1. gaseous Si(NCO)2⁻, doublet, anion of: bis(isocyanato)silicon: ωB97X-D3(BJ) zero-point energy 0.719 eV, harmonic frequency of the softest vibrational mode 31 cm⁻¹, highest harmonic vibrational frequency 2357 cm⁻¹
2. gaseous CH2C≡CH, name: propargyl radical: ωB97X-D3(BJ) zero-point energy 1.130 eV, harmonic frequency of the softest vibrational mode 362 cm⁻¹, highest harmonic vibrational frequency 3471 cm⁻¹
3. gaseous BFBr⁻, singlet, anion of: bromofluoroboron: ωB97X-D3(BJ) zero-point energy 0.101 eV
4. gaseous CH2(SiCl3)2⁺, doublet, cation of: bis(trichlorosilyl)methane: ωB97X-D3(BJ) zero-point energy 1.082 eV
5. gaseous TaFCl⁺, triplet, cation of: chlorofluorotantalum: ωB97X-D3(BJ) zero-point energy 0.084 eV
6. gaseous Hf(SiH3)Cl3⁻, doublet, anion of: trichloro(silyl)hafnium: ωB97X-D3(BJ) zero-point energy 0.722 eV, harmonic frequency of the softest vibrational mode 47 cm⁻¹, highest harmonic vibrational frequency 2119 cm⁻¹
7. gaseous LaF2⁻, singlet, anion of: lanthanum difluoride: ωB97X-D3(BJ) (remark: the ion may have a lower form) zero-point energy 0.066 eV
8. gaseous Ti(NH2), name: amidotitanium: ωB97X-D3(BJ) zero-point energy 0.636 eV
9. gaseous SiCl4, name: silicon tetrachloride: ωB97X-D3(BJ) zero-point energy 0.204 eV, harmonic frequency of the softest vibrational mode 146 cm⁻¹, highest harmonic vibrational frequency 637 cm⁻¹
10. gaseous Sn(tBu)⁺, singlet, cation of: (tert-butyl)tin: ωB97X-D3(BJ) zero-point energy 3.262 eV
11. gaseous ICl2⁻, singlet, anion of: iodine dichloride: ωB97X-D3(BJ) zero-point energy 0.045 eV
12. gaseous GeHF, name: fluorogermylene: ωB97X-D3(BJ) zero-point energy 0.209 eV
13. gaseous AlH(OMe)⁺, singlet, cation of: hydrido(methoxo)aluminium: ωB97X-D3(BJ) zero-point energy 1.341 eV, harmonic frequency of the softest vibrational mode 146 cm⁻¹, highest harmonic vibrational frequency 3197 cm⁻¹
14. gaseous RhH2Cl⁻, doublet, anion of: chlorodihydridorhodium: ωB97X-D3(BJ) zero-point energy 0.350 eV
15. gaseous Ga(O2CH)2⁻, singlet, rearranged, anion of: bis(formato)gallium: ωB97X-D3(BJ) zero-point energy 1.233 eV
16. gaseous Te(SiMe3)Cl⁺, doublet, cation of: chloro(trimethylsilyl)tellurium: ωB97X-D3(BJ) zero-point energy 3.090 eV